When Hf-site Co (CoHf) in monoclinic hafnia (charge 0, spin 5/2, about C1 symmetry) is calculated with PBEsol on HSE06 geometries (remark: a lower, rearranged state exists), the combined contribution of all cobalt atoms to the net spin magnetisation is 3.04 electrons, the combined contribution of all hafnium atoms to the net spin magnetisation is 0.03 electrons and the combined contribution of all oxygen atoms to the net spin magnetisation is 1.93 electrons.
When a Co substitutional (CoSi) in diamond cubic silicon (Fd-3m) (charge -2, spin 3/2, about Td symmetry) is calculated with DD-PBE0 on HSE06 geometries (remark: sensitive to the k-mesh), the combined contribution of all cobalt atoms to the net spin magnetisation is 1.94 electrons and the combined contribution of all silicon atoms to the net spin magnetisation is 1.06 electrons.
When Zn-site Co (CoZn) in wurtzite zinc(II) oxide (P63mc) (charge 0, spin 3/2, about C3v symmetry) is calculated with DD-PBE0 on HSE06 geometries, the combined contribution of all cobalt atoms to the net spin magnetisation is 2.72 electrons, the combined contribution of all oxygen atoms to the net spin magnetisation is 0.26 electrons and the combined contribution of all zinc atoms to the net spin magnetisation is 0.02 electrons.
When Ga-site Co (CoGa) in wurtzite gallium(III) nitride (P63mc) (charge -1, spin 3/2, about C3v symmetry) is calculated with HSE06, the combined contribution of all cobalt atoms to the net spin magnetisation is 2.67 electrons, the combined contribution of all gallium atoms to the net spin magnetisation is 0.05 electrons and the combined contribution of all nitrogen atoms to the net spin magnetisation is 0.28 electrons.
When In-site Co (CoIn) in bixbyite indium(III) oxide (charge +1, spin 1/2, on the In site with 6 O at a mean 2.18 Å, about S6 symmetry) is calculated with DD-PBE0 on HSE06 geometries, the combined contribution of all cobalt atoms to the net spin magnetisation is 1.29 electrons, the combined contribution of all indium atoms to the net spin magnetisation is 0.02 electrons and the combined contribution of all oxygen atoms to the net spin magnetisation is -0.31 electrons.
When Ga-site Co (CoGa) in beta-gallium(III) oxide (C2/m) (charge -1, spin 3/2, on the Ga site with 6 O at a mean 2.00 Å, about Cs symmetry) is calculated with HSE06, the combined contribution of all cobalt atoms to the net spin magnetisation is 2.74 electrons, the combined contribution of all gallium atoms to the net spin magnetisation is 0.01 electrons and the combined contribution of all oxygen atoms to the net spin magnetisation is 0.25 electrons.